First-principles data

r2SCAN predicts that Ca1 Li1 Mg2 N4 Sc1 Sr1 (space group P2_1/m) has a bulk modulus B0 of 100 GPa.
r2SCAN gives Co3 Nb1 Si3 Ta2 (space group Pnma) a calculated energy band gap of 0.00 eV.
r2SCAN gives KNaBiCu4O8 (space group Pc) an atomic volume of 13.5 Å3/atom.
r2SCAN predicts that the (101) surface plane of La23 O48 Ru1 (space group Pm) has a surface energy of 0.76 J/m2.